First-principles data

HSE06 gives GdAlH6 (R-3m, No. 166) a theoretical band gap of 3.2 eV.